Simulation summary

When monoclinic Ba₃Fe₂O₈ [C2/m, no. 12] is calculated with r²SCAN+U, the volume per atom is 15.6 Å³ per atom.

When tetragonal Ca₅Ir₂ICl [I4/mcm, no. 140] is calculated with r²SCAN, for its lowest face, the surface energy γ is 0.23 J/m^2 and the work function is 3.53 eV.

When monoclinic AlBO₃ [C2/c, no. 15] is calculated with r²SCAN+rVV10, the ρ is 3.82 g/cm³, the decomposition energy (negative if stable) is 45 meV per atom and the atomization energy per atom is 6.69 eV per atom.

When orthorhombic TlIr₂O₄ [Pmmn, no. 59] (no spin) is calculated with r2SCAN, the formation energy is -0.73 eV per atom.

When trigonal Bi₂S₃ [P-3c1, no. 165] is calculated with r²SCAN+rVV10, the formation energy is -0.41 eV per atom. In the lab, Bi2S3 (orthorhombic, Pnma) shows a formation enthalpy of -143.1 kJ/mol (298 K).

We ran r2SCAN on orthorhombic BaCdTe₂ [Pnma, no. 62] and found that its ρ is 5.54 g/cm³, its decomposition energy (negative if stable) is 48 meV per atom and its atomization energy per atom is 3.21 eV per atom.

We ran r2SCAN on tetragonal LiCu₅As₂Se₈ [P-4, no. 81] and found that its bulk elastic modulus is 59 GPa.

When the tetragonal NbMo₇(112) surface [P4/mmm, no. 123] is calculated with r2SCAN, the E_vac − EF is 4.50 eV.

We ran r2SCAN on CsSc4GeS4 [R-3m] and found that its calculated band-gap energy is 0.00 eV.

When InSb-I is calculated with r²SCAN+rVV10, the ρ is 5.67 g/cm³, the decomposition energy (negative if stable) is -183 meV per atom and the atomization energy per atom is 2.92 eV per atom. In the lab, it shows a density of 5.7751 g/cm³ (zincblende, 300 K) and a cohesive energy of 2.8 eV per atom (zincblende).

When monoclinic Zr₂WC₃ [C2/m, no. 12] is calculated with r2SCAN, the G-modulus is 179 GPa and the Young modulus is 441 GPa.

When the (130) surface of MgPtCl4 [Cmmm] is calculated with r2SCAN, the surface energy γ is 0.00 J/m^2.

When Mg6PdTe35O78 [P1] is calculated with r2SCAN, the formation energy is -1.25 eV per atom.

We ran r²SCAN+rVV10 on the orthorhombic AgCuGaBS₄(101) surface [P222₁, no. 17] and found that its surface energy γ is 0.50 J/m^2.

When the trigonal Li₆TeS₂(0001) surface [P3₁12, no. 151] is calculated with DD-RSH-CAM, as a correction to r²SCAN, the depth of the DD-RSH-CAM conduction band minimum below the vacuum level is 1.03 eV and the ionisation energy of the most stable surface (DD-RSH-CAM) is 5.37 eV.

We ran HSE06+D3 on rhombohedral InF₃ [R-3c, no. 167] and found that its calculated smallest direct gap is 6.51 eV, its bandgap calculated with spin–orbit coupling (SOC) is 6.49 eV, its ρ is 4.81 g/cm³ and its decomposition energy (negative if stable) is -886 meV per atom. In the lab, it shows a band gap of 8.2 eV and a density of 4.39 g/cm³ (hexagonal, 298 K).

We ran r²SCAN+rVV10 on cubic ZrW₂O₈ [P2₁3, no. 198] and found that its net spin moment is 0.00 μB/atom.

When rhombohedral LuHf₂B₆ [R-3m, no. 166] is calculated with r2SCAN, the formation energy is -0.98 eV per atom.

We ran r2SCAN on the monoclinic NiCu₁₁Ge₃Sb(20-1) surface [P2₁/m, no. 11] (no spin) and found that its surface energy γ is 0.99 J/m^2.

We ran r2SCAN on tetragonal Mn₃Os₂Ir₄ [I4/mmm, no. 139] and found that its net spin moment is 0.00 μB/atom.

When low clinoenstatite MgSiO₃ is calculated with HSE06, the net spin moment is 0.00 μB/atom.

When triclinic Ni₃Al₉O₁₆ [P1, no. 1] is calculated with r2SCAN, the ρ is 4.28 g/cm³, the decomposition energy (negative if stable) is 84 meV per atom and the atomization energy per atom is 6.07 eV per atom.

When tetragonal Zn₂SiSe₄ [I-42m, no. 121] is calculated with HSE06, the net spin moment is 0.00 μB/atom.

When rhombohedral BaPd₃O₇ [R-3, no. 148] is calculated with r²SCAN+rVV10, the mean surface energy of the equilibrium morphology is 0.86 J/m^2, the largest {hkl} Wulff area fraction is 50 %, the flatness of the crystal's equilibrium form is 2.73, the elongation of the Wulff polyhedron is 1, the sphericity of the Wulff shape is 0.79 and the formation energy at a particle size of 5 nm is -0.889 eV per atom.